Computed values

## bare Mo(110) slab, inhibitor layer of ethanol (bound by EtOH → C2H5O* + ½ H2), 1.54 nm² slab cell, inhibitor loading 0.7 molecules/nm²
r2SCAN+rVV10 results
mean O–Mo bond distance between adsorbate and surface: 2.18 Å
mean Bader charge of the largest adsorbed fragment of a molecule: -0.65 e
change in surface dipole moment per simulation cell from the uninhibited surface (positive when its positive end faces outward): 0.39 e Å